First-principles data

Calculations on the (001) surface of Pt2SnSb3 (P21) with r2SCAN yield an E<sub>surf</sub> of 0.8 J/m2.
Calculations on the (11-23) surface of CdIn<sub>4</sub>SSb<sub>4</sub> (R3m, rhombohedral) with r2SCAN yield an E<sub>surf</sub> of 0.5 J/m2.
With r²SCAN+rVV10, we obtain for the (110) surface of cubic CaCl<sub>3</sub>K (remark: perhaps lowered by a distortion) an E<sub>surf</sub> of 0.3 J/m2.
Calculations on the (100) surface of S<sub>6</sub>Sn<sub>5</sub> (C2/m, monoclinic) with r2SCAN yield an E<sub>surf</sub> of 0.1 J/m2.
With r2SCAN, we obtain for the (10-14) surface of magnesite (CMgO<sub>3</sub>) (R-3c, rhombohedral) an E<sub>surf</sub> of 0.6 J/m2.
With r2SCAN, we obtain for the (101) surface of AlAsO3 (Pnma) an E<sub>surf</sub> of 0.3 J/m2.
With r²SCAN+rVV10, we obtain for the (31-2) surface of HI<sub>3</sub> (P2<sub>1</sub>/c, monoclinic) an E<sub>surf</sub> of 0.2 J/m2.
Calculations on the (103) surface of MgMn<sub>2</sub>S<sub>4</sub> (I4<sub>1</sub>/amd, tetragonal) with r2SCAN yield an E<sub>surf</sub> of 0.5 J/m2.
Calculations on the (31-1) surface of AsP<sub>3</sub>Sn<sub>2</sub>Zn<sub>2</sub> (C2, monoclinic) with r2SCAN (remark: may be polar) yield an E<sub>surf</sub> of 0.9 J/m2.
Calculations on the (114) surface of NaPd<sub>5</sub>Si<sub>2</sub> (I4/mmm, tetragonal) with r2SCAN yield an E<sub>surf</sub> of 1.1 J/m2.
With r2SCAN, we obtain for the (10-10) surface of Al<sub>2</sub>CaPt<sub>3</sub> (P6/mmm, hexagonal) an E<sub>surf</sub> of 1.6 J/m2.
With r2SCAN, we obtain for the (31-3) surface of YAl3N4 (Cm) an E<sub>surf</sub> of 1.3 J/m2.
With r²SCAN+rVV10, we obtain for the (210) surface of half-Heusler BiNiY (spin-paired calculation) an E<sub>surf</sub> of 1.5 J/m2.
With r2SCAN, we obtain for the (101) surface of CoInGe (Pnma) an E<sub>surf</sub> of 0.8 J/m2.
With r2SCAN, we obtain for the (111) surface of Cr3Si-type HgTi<sub>3</sub> an E<sub>surf</sub> of 2.0 J/m2.
Calculations on the (110) surface of Bi2O2(SO4) (C2/c) with r2SCAN yield an E<sub>surf</sub> of 0.5 J/m2.
With r²SCAN+rVV10, we obtain for the (203) surface of H<sub>2</sub>O<sub>2</sub>Zn (P2<sub>1</sub>2<sub>1</sub>2<sub>1</sub>, orthorhombic) (remark: perhaps lowered by a distortion) an E<sub>surf</sub> of 0.7 J/m2.
Calculations on the (111) surface of ordered chalcopyrite P<sub>2</sub>SnZn with r2SCAN (remark: may be polar) yield an E<sub>surf</sub> of 1.0 J/m2.
With r2SCAN, we obtain for the (100) surface of AlMg<sub>2</sub>Sm<sub>3</sub> (P4/mmm, tetragonal) an E<sub>surf</sub> of 1.1 J/m2.
Calculations on the (110) surface of Ba<sub>2</sub>CaFO<sub>5</sub>Sb (I4mm, tetragonal) with r2SCAN yield an E<sub>surf</sub> of 1.2 J/m2.
Calculations on the (01-11) surface of BaSrCa2Si2O8 (P-3) with r2SCAN yield an E<sub>surf</sub> of 0.8 J/m2.
Calculations on the (311) surface of Sr4Nb5O15 (C2/m) with r2SCAN yield an E<sub>surf</sub> of 1.3 J/m2.
Calculations on the (110) surface of stannite CuInS<sub>4</sub>Zn<sub>2</sub> (I-42m, tetragonal) with r2SCAN yield an E<sub>surf</sub> of 0.5 J/m2.
With r2SCAN, we obtain for the (103) surface of orthorhombic CeCrN2 (Pnma, #62) an E<sub>surf</sub> of 1.6 J/m2.